First-principles data

crystal  space group  system  theory  result
BaSb2  P21/m  under uniaxial strain of -3% in the [010] direction  GGA-PBE  distance from barium to the furthest atom in its first coordination sphere 4.625 angstrom; mean transverse normal strain 1.129 %
YBa2Cu3O7  Pmmm  +2% uniaxial strain along [100]  GGA-PBEsol  distance from barium to the furthest atom in its first coordination sphere 2.978 angstrom; mean transverse normal strain -0.689 %
Ti2CaBaO6  Amm2  (001) plane strained biaxially by -1%  GGA-PBE  distance from barium to the furthest atom in its first coordination sphere 2.970 angstrom; εzz (z normal to the (001) plane) 0.651 %
BaB2S4  Cc  +1.2% biaxial strain in the (100) plane  GGA-PBEsol  distance from barium to the furthest atom in its first coordination sphere 3.430 angstrom; εzz (z normal to the (100) plane) -1.272 %
Cd2BaS3  Cmmm  -  GGA-PBEsol  distance from barium to the furthest atom in its first coordination sphere 3.330 angstrom
SmBCO (Sm123)  -  (001) plane strained biaxially by -1.2%  GGA-PBEsol  distance from barium to the furthest atom in its first coordination sphere 2.976 angstrom; εzz (z normal to the (001) plane) 1.042 %
CsBaI3  Pnma  -0.75% uniaxial strain along [001]  r2SCAN meta-GGA  distance from barium to the furthest atom in its first coordination sphere 3.707 angstrom; mean transverse normal strain 0.227 %
Ti2ZrBa3O9  Amm2  (100) plane strained biaxially by +2%  GGA-PBE  distance from barium to the furthest atom in its first coordination sphere 3.304 angstrom; εzz (z normal to the (100) plane) -1.313 %